Computed values

At the r2SCAN+rVV10 level, Cr₂Sn₂S₅ [Pc] shows a volume per atom of 20 Å^3/atom. According to r2SCAN+rVV10, ZnCr₂ZrSe₆ [Imma] has a magnetic moment per atom of 0.3 Bohr magnetons per atom. According to PBEsol, V3Mn3C [Fd-3m] has a K0 of 261 GPa. At the r2SCAN level, VFe₂B₄ [Immm] shows a crystallographic density Dx of 6.13 g/cc, a cohesion energy of 6.01 eV per atom and a total DOS at the Fermi energy of 0.379 per eV per atom. At the r2SCAN level, K2RuO2 [I4/mmm] shows an E_form of -1.0 eV per atom. According to r2SCAN+rVV10, CuSc2TeO6 [Pnma] has an E_form of -2.4 eV per atom. At the r2SCAN+rVV10 level, GeNb₂O₇ [C2/c] shows a magnetic moment per atom of 0.0 Bohr magnetons per atom. According to r2SCAN, the (311) rock-salt AgBr surface has a surface energy of 0.2 J m-2.